Ba2NiCd (R3m) | LDA | heat of formation: -0.1 eV atom⁻¹